Ba2Mg2B2TeO10 (Cmce, no. 64) / r2SCAN / rms displacement along one axis at 298 K (Ba): 0.082 Å / rms displacement along one axis at 298 K (Mg): 0.082 Å / rms displacement along one axis at 298 K (B): 0.073 Å / rms displacement along one axis at 298 K (Te): 0.062 Å / rms displacement along one axis at 298 K (O): 0.092 Å